* orthorhombic V2AuS4 [No. 44]: PBEsol volume 18.2 Å³/atom
* tetragonal Ni3Fe [No. 129]: PBEsol magnetic moment 1.05 μB/atom [lab value: Ni3Fe (Cu3Au type, Pm-3m): saturation moment per atom = 1.2 μB (0 K, ordered state)]